Simulation summary

With r2SCAN+rVV10, we obtain for Pd2B(101) on SiO2(101) [P41212] a shortest interatomic distance across the interface of 1.34 angstrom.
With r2SCAN+rVV10, we obtain for Au(100) on Li3NbO4(100) a shortest interatomic distance across the interface of 2.62 angstrom and a dipole potential step across the interface of 1.35 eV.
With r2SCAN+rVV10, we obtain for Y2BiO2(001) on CaCO3(10-14) a shortest interatomic distance across the interface of 2.36 angstrom and a dipole potential step across the interface of 2.10 eV.
Calculations on ZrC(100) on AlInN2(010) [wurtzite (10-10)] with r2SCAN+rVV10 yield a shortest interatomic distance across the interface of 2.25 angstrom and a dipole potential step across the interface of -0.167 eV.
Calculations on I41md NbAs(101) on Pnma SrCaSn(101) with r2SCAN+rVV10 yield a shortest interatomic distance across the interface of 2.61 angstrom and a dipole potential step across the interface of 2.67 eV.
With r2SCAN+rVV10, we obtain for ZrSi2(010) on monoclinic HfZrO4(001) [ferroelectric hafnia (100)] a shortest interatomic distance across the interface of 2.26 angstrom and a dipole potential step across the interface of -0.450 eV.
With r2SCAN+rVV10, we obtain for LaCuO3(01-12) on BaSiO3(001) a shortest interatomic distance across the interface of 1.84 angstrom and a dipole potential step across the interface of 1.74 eV.
With r2SCAN+rVV10, we obtain for NbRu(110) on Na3As(0001) a shortest interatomic distance across the interface of 2.69 angstrom and a dipole potential step across the interface of 2.96 eV.
With r2SCAN+rVV10, we obtain for Fm-3m Au(100) on P63/mmc YSF(10-10) a shortest interatomic distance across the interface of 2.46 angstrom and a dipole potential step across the interface of 0.381 eV.
Calculations on Nb2AlC(0001) on Ga2S3(010) with r2SCAN+rVV10 yield a shortest interatomic distance across the interface of 2.42 angstrom.
With r2SCAN+rVV10, we obtain for NiSi(001) on AgAlSe2(110) a shortest interatomic distance across the interface of 2.31 angstrom and a dipole potential step across the interface of -0.470 eV.
Calculations on Hf3Al3C5(0001) on ε-GaSe(0001) with r2SCAN+rVV10 yield a shortest interatomic distance across the interface of 2.68 angstrom and a dipole potential step across the interface of -0.516 eV.